DFT results

With r²SCAN+D4, we obtain for selenium incorporated on the iodine sublattice (site 2 of 2) in rhombohedral SrI$_2$ (#166) (1 of 16 replaced) a net spin moment of the cell of 1 μB and a largest spin moment on one atom of 0.491 μB.